| Formula | Symmetry | Case | Theory | Remark | Result |
|---|---|---|---|---|---|
| tetragonal BaIn2Te4 | #97 | (100) surface, 16.9-Å-thick slab | r2SCAN+D3(BJ)-ATM | - | ionization potential 5.70 eV |
| CsAgCl3 | I4/mmm | Rb substituting for Cs, 1 in 6 | r2SCAN+SOC | - | density of states within about 0.4 eV of the Fermi level 0.221 states/eV per atom |
| Nb3Ni5Sb5 | C2 | neutral Ni-on-Nb antisite (site 2 of 2), 26-atom cell, from the pure elements | LDA | doubtful: it includes the strain energy of another functional's geometry | formation energy 2.78 eV |
| tetragonal HfSc5Ru4Ni2 | #139 | - | r2SCAN | - | longitudinal speed of sound in a polycrystal 5.514 km/s; transverse speed of sound in a polycrystal 2.979 km/s; elastic Debye temperature 391.6 K |
| trigonal Y6MnAs2 | #157 | point defect P_{As}, substitution level 1/6 | HSE06 | - | density of states within about 0.4 eV of the Fermi level 0.380 states/eV per atom; spin polarisation near the Fermi level -7.50 %; net spin moment of the cell 4.255 μB; largest spin moment on one atom 3.934 μB |
| cubic WIr3 | #221 | (111) surface, 4.5-Å-thick slab | PBEsol | - | surface energy 2.69 J/m2 |
| monoclinic La6GeTe3S2 | #12 | - | PBEsol | - | density of states within about 0.4 eV of the Fermi level 0.474 states/eV per atom |
| Ti2Mo3Si4 | P21/c | (010) surface, 13.2 Å film | HSE06 | - | density of states within about 0.2 eV of the Fermi level 0.425 states/eV per atom |
| cubic IrCoCuAl | #216 | (110) surface, 8.2-Å-thick slab | vdW-DF | doubtful: it includes the strain energy of another functional's geometry | surface energy 1.82 J/m2 |
| orthorhombic Ir2Rh | #71 | (001) surface, 12.1-Å-thick slab | optB86b-vdW | - | work function 5.11 eV |
| monoclinic Sc5GeS5 | #12 | point defect N_{S} (site 2 of 3), substitution level 1/20 | PBEsol | - | density of states within about 0.4 eV of the Fermi level 0.193 states/eV per atom |
| orthorhombic CdHg2Zn3Se6 | #25 | - | PBEsol | doubtful: the gap is so narrow that the bands may be crossed or inverted | calculated band gap 0.14 eV |
| hexagonal Sr2CoCuP2 | #187 | (11-20) surface, 7.8-Å-thick slab | HSE12s | - | calculated band gap 1.12 eV |
| SrAu3Si2 | C2/m | (100) surface, 21.9 Å film | HSE06 | doubtful: it includes the strain energy of another functional's geometry | surface energy 0.82 J/m2 |
| hexagonal MgZr3C2 | #194 | point defect N_{C}, substitution level 1/12 | LDA | doubtful: it includes the strain energy of another functional's geometry | substitution energy -2.63 eV |
| cubic LiWF6 | #225 | point defect Na_{Li}, substitution level 1/4 | r2SCAN | doubtful: the average over energy may be far from the value at the Fermi level itself, and can even change the other way | density of states within about 0.4 eV of the Fermi level 1.009 states/eV per atom |
| orthorhombic RbAgH2Br4 | #23 | - | GW (G0W0 from PBEsol) | - | calculated smallest direct gap 4.898 eV |
| monoclinic ordered HfSe1.25S0.75 | #6 | - | PET-OMat-S+D3(BJ) (machine-learned potential) | - | volume 23.6 Å³/atom |
| tetragonal Na3AuO2 | #136 | point defect Mn_{Au}, substitution level 1/8 | r2SCAN | - | substitution energy -0.97 eV |
| rhombohedral Ti3Nb2Al2C3 | #166 | neutral point defect Ti_{Nb}, relative to the pure elements, supercell of 40 atoms | r2SCAN+D3(BJ)-ATM | - | formation energy -0.37 eV |
| trigonal SnTe2 | #164 | neutral point defect V_{Te}, in the tellurium-rich limit, using a cell of 27 atoms | PET-OMat-S (machine-learned potential) | doubtful: it relaxed to a cell whose proportions differ from the given one's by over 8% | formation energy 0.36 eV |
| monoclinic GeO2 | #9 | (010) surface, 4.5-Å-thick slab | PBEsol | - | ionization potential 8.28 eV |
| U2N2Te | I4/mmm | - | r2SCAN | - | density of states within about 0.4 eV of the Fermi level 0.770 states/eV per atom; spin polarisation near the Fermi level 99.19 %; largest spin moment on one atom 1.958 μB |
| hexagonal Mg3Y3Au2Cu | #189 | (10-10) surface, 6.5-Å-thick slab | r2SCAN | - | density of states within about 0.2 eV of the Fermi level 0.877 states/eV per atom |
| pyrite IrO2 | - | point defect Cd_{Ir}, 6.25% Cd doping | HSE06 | - | density of states within about 0.4 eV of the Fermi level 0.441 states/eV per atom |
| tetragonal YHfCu4 | #123 | (101) surface, 9.3-Å-thick slab | PBEsol | - | work function 4.32 eV |
| tetragonal CrRh8 | #139 | - | HSE06 | doubtful: it includes the strain energy of another functional's geometry | formation energy 0.05 eV/atom |
| monoclinic FeSeO3F | #14 | point defect S_{O} (site 1 of 3), substitution level 1/24 | r2SCAN+rVV10 | not the ground state; doubtful: it includes the strain energy of another functional's geometry | substitution energy 2.67 eV |
| monoclinic CoNiB2 | #12 | - | rVV10 | doubtful: it includes the strain energy of another functional's geometry | formation energy -0.24 eV/atom |
| hexagonal CaAlAsO | #186 | (11-20) surface, 5.8-Å-thick slab | HSE06 | - | mean distance to the nearest neighbour 2.014 Å; distance between the film's outermost nuclei 4.410 Å; shortest distance between two atoms 1.694 Å |
| CdSnGe2O7 | Imma | Ag substituting for Cd, 1 in 4 | HSE06 | - | lattice constant a 6.618 Å; lattice constant b 7.076 Å; lattice constant c 9.873 Å; change in volume per atom -0.001 % |
| triclinic Hf3Sn2Se5Te5 | #1 | neutral point defect Se_{i}, relative to the pure elements, supercell of 30 atoms | rev-vdW-DF2 | doubtful: it includes the strain energy of another functional's geometry | formation energy 0.16 eV |